DFT results

According to VASP (r2SCAN), GaAs with 1×10¹⁴ cm⁻³ Ge at +0.3% strain has a dopant ionization energy of 28.2 meV, a r_rms of 3.53 nm and a carrier freeze-out temperature of 45.3 K.